Computed values

- TiTa2AlC2 [P6_3/mmc], neutral tantalum-site vacancy, 48-atom supercell, elemental reference states: HSE06 (remark: doubtful: it includes the strain energy of another functional's geometry) formation energy 4.64 eV
- C15 ScIr2 [Fd-3m], Nb substituting for Sc, 1 in 8: GGA-PBEsol substitution energy 1.70 eV
- CeRuSn(001) [C2/m], 14.4 Å slab: r2SCAN+SOC (remark: doubtful: the average over energy may be far from the value at the Fermi level itself, and can even change the other way) density of states within about 0.2 eV of the Fermi level 0.996 states/eV per atom
- Cu2In2S3Te [C2], silver on the copper site, 1/8 substitution: evGW0@r2SCAN calculated widest gap near the Fermi level 0.293 eV, calculated gap between filled and empty levels 0.293 eV